Calculated properties

Formula	Symmetry	Case	Theory	Remark	Result
PbSi4Ge5	I-4m2	-	GFN1-xTB (tight binding)	-	bulk modulus B0 69 GPa
Mn6O	P-31m	uniaxial strain ε = +1.5% along [0001]	PBE	-	volume per atom 10.2 Å3/atom
AlCl3	-	2D sheet	r2SCAN	without LO-TO splitting	highest-frequency Γ mode without LO–TO splitting 494 cm-1
Zr3NbC4	Pm-3m	-	PBEsol	-	formation energy from the elements -0.86 eV/atom